Simulation summary

| compound | symmetry | functional | result |
|---|---|---|---|
| Au4Ho | P21/m | DFT-PBE | bulk modulus 114 GPa |
| NaLu2HF6 | C2/m | DFT-HSE06 | calculated least direct gap 6.63 eV; density 6.33 g/cm³; energy above competing phases 35 meV/atom |